First-principles data

Formula & Symmetry & Case & Theory & Result & experiment \\
\hline
ThNiRuB2 & C2/c & - & DFT (r2SCAN) & volumetric mass density 9.85 g/cc; signed distance to the hull of all other phases (positive above) 63 meV per atom; cohesive energy per atom 6.39 eV atom⁻¹; Fermi-level density of states 0.62 per eV per atom & - \\
HgCdO2 & R-3m & - & DFT (r2SCAN) & volumetric mass density 8.71 g/cc & - \\
AlSi2P5 & Cm & - & DFT (r2SCAN) & volumetric mass density 2.92 g/cc; signed distance to the hull of all other phases (positive above) 41 meV per atom; cohesive energy per atom 4.00 eV atom⁻¹; Fermi-level density of states 0.04 per eV per atom & - \\
FeCoP & P4/nmm & - & DFT (r2SCAN) & volumetric mass density 7.20 g/cc; cohesive energy per atom 4.64 eV atom⁻¹; Fermi-level density of states 0.374 per eV per atom & - \\
Cs6RbSbTe & P-6 & - & DFT (PBE) & volumetric mass density 3.12 g/cc; signed distance to the hull of all other phases (positive above) 47 meV per atom; cohesive energy per atom 1.60 eV atom⁻¹ & - \\
layered LiVO2 & - & - & r2SCAN+U & volumetric mass density 4.17 g/cc & density 4.4 g/cm³ \\
Bi2AlCrO6 & R3 & - & r2SCAN+U & volumetric mass density 8.52 g/cc; signed distance to the hull of all other phases (positive above) 39 meV per atom & - \\
Fe7PtN & I-4m2 & - & DFT (r2SCAN) & volumetric mass density 9.31 g/cc; signed distance to the hull of all other phases (positive above) 37 meV per atom; cohesive energy per atom 4.90 eV atom⁻¹; Fermi-level density of states 0.53 per eV per atom & - \\
NaGeBr3 & Cmc21 & - & r2SCAN+rVV10 & volumetric mass density 4.03 g/cc; signed distance to the hull of all other phases (positive above) 24 meV per atom; cohesive energy per atom 2.96 eV atom⁻¹ & - \\
Ba2Ca2P2O & I4/mmm & - & r2SCAN+rVV10 & volumetric mass density 4.04 g/cc; cohesive energy per atom 4.63 eV atom⁻¹ & - \\
BeMnCrO4 & Pnma & - & DFT (r2SCAN) & volumetric mass density 4.65 g/cc; signed distance to the hull of all other phases (positive above) 44 meV per atom; cohesive energy per atom 5.55 eV atom⁻¹ & - \\
LiAuI4 & P21/c & - & r2SCAN+rVV10 & volumetric mass density 5.93 g/cc; signed distance to the hull of all other phases (positive above) -16 meV per atom; cohesive energy per atom 2.38 eV atom⁻¹ & - \\
Ra2BiTe & C2/m & - & r2SCAN+rVV10 & volumetric mass density 7.11 g/cc; signed distance to the hull of all other phases (positive above) 50 meV per atom; cohesive energy per atom 3.54 eV atom⁻¹ & - \\
Ca2CuUO6 & P2/m & - & r2SCAN+U & volumetric mass density 6.43 g/cc; signed distance to the hull of all other phases (positive above) 68 meV per atom & - \\
trigermanium tetranitride (Ge3N4) & P-43m & - & DFT (r2SCAN) & volumetric mass density 5.57 g/cc; signed distance to the hull of all other phases (positive above) 184 meV per atom; cohesive energy per atom 4.38 eV atom⁻¹ & Ge3N4 (hexagonal): density 5.25 g/cm³ (powder, 298 K) \\
ThOsPN & P4/nmm & no spin & DFT (r2SCAN) & volumetric mass density 11.21 g/cc; cohesive energy per atom 6.90 eV atom⁻¹; Fermi-level density of states 0.197 per eV per atom & - \\
La2NiSb & Pnma & - & DFT (r2SCAN) & volumetric mass density 6.77 g/cc & - \\
Chevrel-phase TlMo6Se8 & - & - & DFT (r2SCAN) & volumetric mass density 7.02 g/cc; signed distance to the hull of all other phases (positive above) 44 meV per atom; cohesive energy per atom 4.34 eV atom⁻¹; Fermi-level density of states 0.59 per eV per atom & - \\
VIBr2 & P-1 & - & r2SCAN+U+rVV10 & volumetric mass density 4.49 g/cc & - \\
SrCu2S2 & C2/m & - & DFT (r2SCAN) & volumetric mass density 3.95 g/cc; signed distance to the hull of all other phases (positive above) 56 meV per atom; cohesive energy per atom 4.16 eV atom⁻¹ & - \\
Li2Ni3Cu3 & R32 & - & DFT (r2SCAN) & volumetric mass density 7.11 g/cc; signed distance to the hull of all other phases (positive above) 59 meV per atom; cohesive energy per atom 3.54 eV atom⁻¹; Fermi-level density of states 0.56 per eV per atom & - \\
NaYbLuF6 & P3 & - & DFT (r2SCAN) & volumetric mass density 7.41 g/cc; signed distance to the hull of all other phases (positive above) -6 meV per atom; cohesive energy per atom 5.39 eV atom⁻¹ & - \\
NaGaH4 & Cmcm & - & DFT (r2SCAN) & volumetric mass density 1.96 g/cc; signed distance to the hull of all other phases (positive above) 6 meV per atom; cohesive energy per atom 2.37 eV atom⁻¹ & - \\
Ti5BiSb4 & P-3m1 & - & DFT (r2SCAN) & volumetric mass density 6.93 g/cc; signed distance to the hull of all other phases (positive above) 12 meV per atom; cohesive energy per atom 4.08 eV atom⁻¹; Fermi-level density of states 0.77 per eV per atom & - \\
BaAg2GeSe4 & I222 & - & r2SCAN+rVV10 & volumetric mass density 5.84 g/cc; signed distance to the hull of all other phases (positive above) -19 meV per atom; cohesive energy per atom 3.77 eV atom⁻¹ & density 5.687 g/cm³ (orthorhombic, calculated from X-ray cell) \\
Pb6Sn3S10 & I-4m2 & - & DFT (r2SCAN) & volumetric mass density 6.23 g/cc; cohesive energy per atom 3.50 eV atom⁻¹; Fermi-level density of states 0.11 per eV per atom & - \\
AgCrTiSe4 & Ima2 & - & DFT (r2SCAN) & volumetric mass density 5.55 g/cc; signed distance to the hull of all other phases (positive above) 12 meV per atom; cohesive energy per atom 3.90 eV atom⁻¹ & - \\
Tl2PbF6 & Fm-3m & - & r2SCAN+rVV10 & volumetric mass density 7.62 g/cc; signed distance to the hull of all other phases (positive above) 148 meV per atom; cohesive energy per atom 3.54 eV atom⁻¹ & - \\
Ni5Zr3Te6 & Cm & - & r2SCAN+rVV10 & volumetric mass density 7.02 g/cc; cohesive energy per atom 4.74 eV atom⁻¹; Fermi-level density of states 0.232 per eV per atom & - \\
Nb6GaAl & Pm-3 & - & DFT (r2SCAN) & volumetric mass density 7.85 g/cc; signed distance to the hull of all other phases (positive above) 37 meV per atom; cohesive energy per atom 5.86 eV atom⁻¹; Fermi-level density of states 1.44 per eV per atom & - \\
LaRh2Ir3 & P6/mmm & - & DFT (r2SCAN) & volumetric mass density 14.55 g/cc; cohesive energy per atom 6.42 eV atom⁻¹; Fermi-level density of states 1.11 per eV per atom & - \\
CaFeOSe & Pnma & - & DFT (r2SCAN) & volumetric mass density 4.22 g/cc; signed distance to the hull of all other phases (positive above) 45 meV per atom; cohesive energy per atom 4.86 eV atom⁻¹ & - \\